Calculated properties

## dried amorphous SiO<sub>2</sub> surface with strained, exposed Si and a free OH density of 1.4 nm⁻², C atom (bonded to 3 H and C; 0.4 Å below the adsorbate-free surface's top heavy atom; one of 2 alike) of intact adsorbed AlEt3, θ = 0.69 nm⁻²
HSE06 ΔSCF on r²SCAN+rVV10 geometries results
remark: not checked against measurements; one small patch, and a learned potential made the glass; the surface is metastable, as it has a lower form; at best metastable, as a reacted form is lower
C 1s binding energy shift relative to C bonded to 3 H and C in gas-phase AlEt3: -0.78 eV

## amorphous HfO2 with 6.7 F per nm², C atom (bonded to 3 H and C) of intact adsorbed EtOH, coverage 0.84 per nm²
r²SCAN ΔSCF on r²SCAN+rVV10 geometries results
remark: not checked against measurements; one small patch, and a learned potential made the glass; the surface is metastable, as it has a lower form; a bond of the surface opens
C 1s CLS vs. C bonded to 3 H and C in gas-phase ethanol: 0.11 eV
initial-state part of the C 1s shift (relative to C bonded to 3 H and C in gaseous EtOH): 1.10 eV
final-state (screening) part of the C 1s shift (relative to C bonded to 3 H and C in gaseous EtOH): -0.99 eV

## clean Al(111), C atom (bonded to 3 H and C; one of 2 alike) of intact adsorbed AlMe2(OiPr), θ = 0.91 nm⁻²
r²SCAN ΔSCF on r²SCAN+rVV10 geometries results
remark: not checked against measurements; the hole is probably overscreened in this small cell
core-level C 1s binding-energy shift (relative to C bonded to 3 H and C in gaseous AlMe2(OiPr), after adding the adsorbate-free surface's work function): -0.89 eV
final-state (screening) part of the C 1s shift (relative to C bonded to 3 H and C in gaseous AlMe2(OiPr), after adding the adsorbate-free surface's work function): -1.68 eV

## clean Pt(111), C atom (bonded to 3 H and Si; one of 2 alike) of intact adsorbed SiMe2(NMe2)2, θ = 0.94 nm⁻²
r²SCAN ΔSCF on r²SCAN+rVV10 geometries results
remark: not checked against measurements
C 1s CLS (reference: C bonded to 3 H and Si in gaseous BDMADMS, adsorbate-free surface WF added): 0.40 eV
initial-state part of the C 1s shift (relative to C bonded to 3 H and Si in gaseous SiMe2(NMe2)2, after adding the adsorbate-free surface's work function): 2.41 eV
final-state (screening) part of the C 1s shift (relative to C bonded to 3 H and Si in gaseous SiMe2(NMe2)2, after adding the adsorbate-free surface's work function): -2.01 eV

## pristine (001) facet of C54-type TiSi<sub>2</sub>, C atom (bonded to 2 H, N and C; one of 4 alike) of intact adsorbed Hf(NEtMe)4, θ = 0.64 nm⁻²
r²SCAN ΔSCF on r²SCAN+rVV10 geometries results
remark: not checked against measurements; the thin slab distorts; the surface is metastable, as it has a lower form; the hole is probably overscreened in this small cell; a charge-transfer final state, so the main line may lie higher
core-level C 1s binding-energy shift (relative to C bonded to 2 H, N and C in gaseous Hf(NEtMe)4, after adding the adsorbate-free surface's work function): -0.42 eV
final-state (screening) part of the C 1s shift (relative to C bonded to 2 H, N and C in gaseous Hf(NEtMe)4, after adding the adsorbate-free surface's work function): -1.28 eV

## SiO2 on the polar faces of 4H-SiC, C atom (bonded to 4 Si at 1.79 to 1.86 Å; 2.8 Å from the defect's centre; 1.6 Å into the 4H-SiC from the interface at the Si face (0001) of 4H-SiC) at interstitial H (charge 0; spin moment 1 μB; 1.2 Å into the amorphous SiO2 from the interface at the Si face (0001) of 4H-SiC) in a stack
PBEsol ΔSCF on HSE06 geometries results
remark: atoms' shifts narrowly missed their lab check; one small model of the interface; the mean of any spin-split line
XPS binding-energy shift of C 1s from the same atom's defect-free value: 0.60 eV

## a-Si<sub>2</sub>N<sub>2</sub>O whose surface holds 1.7 NH<sub>2</sub>, 3.4 OH and 3.4 NH per nm², C atom (bonded to 3 H and Ga; one of 3 alike) of intact adsorbed GaMe3, θ = 0.85 nm⁻²
r²SCAN ΔSCF on r²SCAN+rVV10 geometries results
remark: not checked against measurements; one small patch, and a learned potential made the glass; the surface is metastable, as it has a lower form
C 1s core-electron binding energy shift (ΔCEBE) from C attached to 3 H and one Ga in gaseous Me3Ga: -1.40 eV
initial-state C 1s CLS vs. C bonded to 3 H and Ga in gas-phase GaMe3: -0.42 eV
C 1s CLS final-state contribution (ref. C bonded to 3 H and Ga, gaseous TMGa): -0.98 eV

## gaseous dimethyl ether (Me2O), C atom (bonded to 3 H and O; one of 2 alike), single molecule in vacuum
CCSD(T) with a fixed core hole on r²SCAN+rVV10 geometries results
C 1s binding energy shift relative to C bonded to 4 H in gas-phase CH<sub>4</sub>: 1.42 eV

## hydroxyl-covered hexagonal La<sub>2</sub>O<sub>3</sub>(0001) bearing 10.0 OH groups per square nanometer, C atom (in C3H9Si; bonded to 3 H and Si; one of 3 alike) of reacted SiMe3Cl (split into C3H9Si (on O) and Cl (on La)), θ = 0.83 nm⁻²
r²SCAN ΔSCF on r²SCAN+rVV10 geometries results
remark: not checked against measurements; one of several forms of this termination; the surface is metastable, as it has a lower form; other products may be lower; a little less sure, as it converged slowly
core-level shift (CLS) of C 1s relative to the C atom with 3 H and one Si as nearest neighbors in the free Me3SiCl molecule: -2.30 eV
ΔE<sub>FS</sub>, final-state part of the C 1s CLS referenced to C bound to 3 H and Si in gaseous (CH3)3SiCl: -1.17 eV

## bare Ru(0001), C atom (bonded to 3 H and Si; one of 2 alike) of intact adsorbed SiMe2Cl2, coverage 0.99 per nm²
PBEsol ΔSCF on r²SCAN+rVV10 geometries results
remark: not checked against measurements; at best metastable, as a reacted form is lower; the hole is probably overscreened in this small cell
core-level C 1s binding-energy shift (relative to C bonded to 3 H and Si in gaseous SiMe2Cl2, after adding the adsorbate-free surface's work function): -0.75 eV

## OH-covered β-Ga<sub>2</sub>O<sub>3</sub>(010) (terminal hydroxyl density 5.8 nm⁻², bridging hydroxyl density 5.8 nm⁻²), C atom (in C5H7O2; bonded to H and 2 C) of reacted acetylacetone (enol) (split into C5H7O2 (on Ga) and H (on O)), θ = 0.73 nm⁻²
r²SCAN ΔSCF on r²SCAN+rVV10 geometries results
remark: not checked against measurements; other products may be lower
C 1s XPS chemical shift vs. C bonded to H and 2 C in the free acetylacetone (Hacac) molecule: -0.70 eV
initial-state part of the C 1s shift (relative to C bonded to H and 2 C in gaseous Hacac): 0.44 eV
final-state (screening) part of the C 1s shift (relative to C bonded to H and 2 C in gaseous Hacac): -1.14 eV

## a-Al<sub>2</sub>O<sub>3</sub> (7.2 OH/nm²), C atom (bonded to 3 H and C; one of 6 alike) of intact adsorbed 2,2,6,6-tetramethyl-3,5-heptanedione (enol), θ = 0.45 nm⁻²
PBEsol ΔSCF on r²SCAN+rVV10 geometries results
remark: not checked against measurements; one small patch, and a learned potential made the glass; the surface is metastable, as it has a lower form
core-level C 1s binding-energy shift (relative to C bonded to 3 H and C in gaseous Hthd, a mean over 6 such atoms): -0.35 eV

## Si(100)-2×1 surface saturated with H–Si–Si–OH dimers, all oriented the same way within a row, C atom (in C2H6Ga; bonded to 3 H and Ga; one of 2 alike) of the adsorbed product of the step O-H* + GaMe3 → O-GaMe2* + CH4, θ = 0.85 nm⁻²
PBEsol ΔSCF on r²SCAN+rVV10 geometries results
remark: not checked against measurements; the surface is metastable, as it has a lower form; the product may have lower forms
C 1s core-electron binding energy shift (ΔCEBE) from C attached to 3 H and one Ga in gaseous Me3Ga: -1.27 eV

## clean monoclinic ZrO<sub>2</sub>(-111) surface, C atom (in C3H7O; bonded to 3 H and C; one of 2 alike) of reacted Ti(OiPr)4 (split into C9H21O3Ti (on O and Zr) and C3H7O (on Zr)), θ = 0.56 nm⁻²
PBEsol ΔSCF on r²SCAN+rVV10 geometries results
remark: not checked against measurements; other products may be lower
core-level C 1s binding-energy shift (relative to C bonded to 3 H and C in gaseous Ti(OiPr)4): -0.68 eV

## clean W(110), C atom (bonded to O and 2 C, and to W of the surface; one of 2 alike) of intact adsorbed hexafluoroacetylacetone (enol), θ = 0.88 nm⁻²
r²SCAN ΔSCF on r²SCAN+rVV10 geometries results
remark: not checked against measurements
core-level C 1s binding-energy shift (relative to C bonded to O and 2 C in gaseous Hhfac, a mean over 2 such atoms, after adding the adsorbate-free surface's work function): -3.89 eV
initial-state part of the C 1s shift (relative to C bonded to O and 2 C in gaseous Hhfac, a mean over 2 such atoms, after adding the adsorbate-free surface's work function): -0.85 eV
final-state (screening) part of the C 1s shift (relative to C bonded to O and 2 C in gaseous Hhfac, a mean over 2 such atoms, after adding the adsorbate-free surface's work function): -3.04 eV

## clean GaN(10-10), C atom (bonded to H, 2 C and Pt) of intact adsorbed Pt(MeCp)Me3, θ = 1.01 nm⁻²
PBEsol ΔSCF on r²SCAN+rVV10 geometries results
remark: not checked against measurements; partly dissociated, with a bond stretched by over 18%; at best metastable, as a reacted form is lower
core-level C 1s binding-energy shift (relative to C bonded to H, 2 C and Pt in gaseous Pt(MeCp)Me3, 1.43, 1.43 and 2.33 Å from its heavy neighbours): -0.87 eV

## hydroxylated anatase TiO2(001), with 4.7 terminal OH per nm², C atom (in C2H5O; bonded to 2 H, O and C) of the adsorbed product of the step OH* + EtOH → OEt* + H2O, coverage 0.78 per nm²
HSE06 ΔSCF on r²SCAN+rVV10 geometries results
remark: not checked against measurements; the real surface's full reconstruction is left out; the product may have lower forms
ΔBE C 1s vs. C bonded to 2 H, O and C in EtOH(g): -0.61 eV

## bare TiN(100), C atom (bonded to 3 H and B, and to Ti of the surface; one of 2 alike) of intact adsorbed BMe3, coverage 0.86 per nm²
RPBE ΔSCF on r²SCAN+rVV10 geometries results
remark: not checked against measurements; the hole is probably overscreened in this small cell
core-level C 1s binding-energy shift (relative to C bonded to 3 H and B in gaseous BMe3, after adding the adsorbate-free surface's work function): -2.64 eV

## clean Cu<sub>2</sub>O(111), C atom (in C8H21N2Si; bonded to 3 H and C, and to Cu of the surface) of reacted SiH2(NHtBu)2 (split into C8H21N2Si (on Cu and O) and OH (with O from the slab, with no bond to the surface)), θ = 0.81 nm⁻²
r²SCAN ΔSCF on r²SCAN+rVV10 geometries results
remark: not checked against measurements; another termination may be more stable; the surface is metastable, as it has a lower form; includes a rearrangement of the slab; other products may be lower
core-level C 1s binding-energy shift (relative to C bonded to 3 H and C in gaseous SiH2(NHtBu)2): -0.10 eV
initial-state part of the C 1s shift (relative to C bonded to 3 H and C in gaseous SiH2(NHtBu)2): 2.09 eV
final-state (screening) part of the C 1s shift (relative to C bonded to 3 H and C in gaseous SiH2(NHtBu)2): -2.19 eV

## 4H-SiC, aluminum atom occupying a silicon lattice site next to interstitial hydrogen, 4H polytype, charge 0, on the Si site with 4 C at 1.88 to 1.89 Å, atom: C with 1 H at 1.10 Å and 3 Si at 1.88 to 1.89 Å, 1.1 Å from the defect
HSE06 ΔSCF on r²SCAN geometries results
remark: such values missed their lab check; it made C-H's shift too negative
ΔE<sub>B</sub>(C 1s) relative to the same site in the perfect lattice: 0.63 eV
ΔE<sub>B</sub>(C 1s) relative to the perfect-crystal C site average: 0.65 eV

## clean, distorted cubic TaN(100) surface, C atom (bonded to 3 H and C; one of 3 alike) of intact adsorbed dicobalt hexacarbonyl tert-butylacetylene, θ = 0.65 nm⁻²
r²SCAN ΔSCF on r²SCAN+rVV10 geometries results
remark: not checked against measurements; the thin slab distorts; the surface is metastable, as it has a lower form; a lower magnetic state wasn't used; partly dissociated, with a bond stretched by over 18%; the slab is probably too thin, so it may be 0.4 eV off; the hole is probably overscreened in this small cell; a charge-transfer final state, so the main line may lie higher
core-level C 1s binding-energy shift (relative to C bonded to 3 H and C in gaseous CCTBA, after adding the adsorbate-free surface's work function): -2.52 eV
final-state (screening) part of the C 1s shift (relative to C bonded to 3 H and C in gaseous CCTBA, after adding the adsorbate-free surface's work function): -1.20 eV

## β-Si3N4(0001) with 6.0 NH2 and 6.0 NH per nm², C atom (in C4H12N2Si; bonded to 3 H and N; one of 4 alike) of the adsorbed product of the step N-SiH(NMe2)2* + H → N-Si(NMe2)2* + H2 (earlier: SiH(NMe2)3 binds at N-H and loses NMe2 as HNMe2), coverage 0.67 per nm²
HSE06 ΔSCF on r²SCAN+rVV10 geometries results
remark: not checked against measurements; the product may have lower forms
C 1s XPS chemical shift vs. gas-phase SiH[N(CH3)2]3 (C bonded to 3 H and N): -1.14 eV

## bare Cu(111), C atom (in C6H6N; bonded to H and 2 C; one of 4 alike) of the adsorbed product of the step aniline → NHPh* + H* (aniline dissociates at a bond to H), coverage 1.14 per nm²
PBEsol ΔSCF on r²SCAN+rVV10 geometries results
remark: not checked against measurements; the product may have lower forms
core-level C 1s binding-energy shift (relative to C bonded to H and 2 C in gaseous aniline, C-C 1.39 to 1.40 Å, after adding the adsorbate-free surface's work function): -0.84 eV

## bare Rh(111), C atom (in C4H13NSi2; bonded to 3 H and Si; one of 4 alike) of reacted SiMe3(NHSiMe3) (split into C4H13NSi2 (on Rh) and 2 × CH3 (on Rh)), coverage 1.01 per nm²
PBEsol ΔSCF on r²SCAN+rVV10 geometries results
remark: not checked against measurements; other products may be lower; the hole is probably overscreened in this small cell
core-level C 1s binding-energy shift (relative to C bonded to 3 H and Si in gaseous SiMe3(NHSiMe3), after adding the adsorbate-free surface's work function): -0.15 eV